DFT results

Crystal; Symmetry; Method; Remark; Result
Cr2CAs; R-3m; r2SCAN; -; "λ_dip (reflectance) 400 nm; reflectance at the dip 46 %"
Li₂PbGeCl₆; R3; r2SCAN+rVV10 shifted to the HSE06 gap; -; "absorption threshold for vertical transitions at α = 1 μm⁻¹ 4.80 eV; computed blueshift of the absorption onset from the bandgap 0.12 eV; absorption threshold for vertical transitions at α = 10 μm⁻¹ 4.83 eV; α_dir(589 nm) 0.00 per μm; photovoltaic efficiency limit of a 0.5 μm film from direct optical transitions 0.0 %"
ZrRhPdGa; F-43m; r2SCAN; -; density of electronic states at εF 0.66 per eV per atom
NaLiO; P4/nmm; r2SCAN; -; valence-band separation Ev1 − Ev2 0.00 eV
Hf₂MnRu; Fm-3m; r2SCAN; -; "absolute value of the spin moment μS at the Ru site (SOC included) 0.14 μ_B; net spin moment with SOC 1.19 μB per formula unit"
K₄Pu₃HfS₈; R-3m; r2SCAN+rVV10; -; "ωp 0.56 eV; rms band velocity at the Fermi level 0.74 ×10⁵ m/s; product of electrical resistivity ρ and carrier mean free path λ 150 ×10⁻¹⁶ Ω m²; minimum unscreened plasma frequency 0.37 eV; maximum plasma frequency 0.63 eV; electrical resistivity times electron mean free path (ρ·λ) for transport along the best axis 116 ×10⁻¹⁶ Ω m²"
Sm2CoGe2; C2/m; r2SCAN; metallic, and in good metals electrons carry most of the heat; "Pugh's ratio B/G 1.54; longitudinal elastic wave velocity (vl) 4.39 km s⁻¹; transverse sound velocity 2.59 km s⁻¹; Debye velocity 2.87 km s⁻¹; Debye temperature θD 310 K; lower limit of lattice thermal conductivity 0.70 W/(m K)"
TaMo2Te4Se2; R3m; r2SCAN+rVV10; -; "DOS-weighted average of E − EF over occupied Te 5p states -2.97 eV; Se 4p electron count per atom (filled states) 4.4; DOS-weighted average of E − EF over occupied Se 4p states -3.24 eV"
C₄H₈CuN₂O₆; P2₁/c; r2SCAN+rVV10; -; "stiffness matrix element C44 15.1 GPa; stiffness matrix element C55 5.0 GPa; stiffness matrix element C66 3.4 GPa; stiffness matrix element C15 3.9 GPa; stiffness matrix element C25 1.0 GPa; stiffness matrix element C35 4.9 GPa"
CaCo3Ge2; P6/mmm; r2SCAN; -; "optical dielectric constant (real part, 633 nm) -1.3; ε2 at 633 nm 14"
YSc₂; Cmcm; r2SCAN; -; "optical dielectric constant (real part, 633 nm) -0.88; ε2 at 633 nm 20"
Rb2CuCdF6; P4/mmm; r2SCAN; -; "energy above hull (E_hull) 25 meV atom⁻¹; atomisation energy per atom 3.69 eV per atom; D_calc 4.99 g/cc"
Pd₇InGe₂; I4/mmm; r2SCAN; -; maximum ρλ over the transport axes 18.1 ×10⁻¹⁶ Ω m²
Fr₂TlYBr₆; Fm-3m; r2SCAN+rVV10; -; valence-band separation Ev1 − Ev2 0.87 eV
Sc4C2TeSe; P-6m2; r2SCAN; -; "optical dielectric constant (real part, 633 nm) 13; ε2 at 633 nm 8.3"
Hf₃Fe₂In; P4/mmm; r2SCAN; -; "optical dielectric constant (real part, 633 nm) 10; ε2 at 633 nm 22"
ordered Rb₀.₅K₀.₅PbF₃; Amm2; r2SCAN shifted to the HSE06 gap + spin-orbit coupling; -; "absorption threshold for vertical transitions at α = 1 μm⁻¹ 4.36 eV; computed blueshift of the absorption onset from the bandgap 0.03 eV; absorption threshold for vertical transitions at α = 10 μm⁻¹ 4.89 eV; α_dir(589 nm) 0.00 per μm; photovoltaic efficiency limit of a 0.5 μm film from direct optical transitions 0.0 %"
KTlIrF6; P-31c; r2SCAN; -; net magnetization 0.00 μB per atom
Fr₂YAgI₆; Fm-3m; r2SCAN + spin-orbit coupling; -; "spin splitting of the valence band 0.00 meV; valence-band spin-splitting coefficient α 0.00 eV Å; spin splitting ΔCB 0.00 meV; conduction-band spin-splitting constant α 0.00 eV Å"
MgPd₂Ag₂; C2/m; r2SCAN; -; "palladium 4d density of states at the Fermi energy per eV per palladium atom 0.24; silver 4d density of states at the Fermi energy per eV per silver atom 0.045"
K₂TlGeBr₅; Cmc2₁; r2SCAN+rVV10; -; formation energy per atom -1.25 eV per atom
CsZn₂TlSb₂; P-3m1; r2SCAN + spin-orbit coupling; -; "spin splitting of the valence band 0.00 meV; valence-band spin-splitting coefficient α 0.00 eV Å; spin splitting ΔCB 0.00 meV; conduction-band spin-splitting constant α 0.00 eV Å"
NaMnAsO₄; Pnma; r2SCAN+U; -; "energy above hull (E_hull) 0.0 meV atom⁻¹; D_calc 4.03 g/cc"
Y₃AgGeS₇; P6₃; r2SCAN; -; "mean atoms-in-molecules (AIM) basin volume for Ag 17.3 Å3; mean atoms-in-molecules (AIM) basin volume for Y 14.7 Å3; mean atoms-in-molecules (AIM) basin volume for Ge 11.7 Å3; mean atoms-in-molecules (AIM) basin volume for S 25.4 Å3"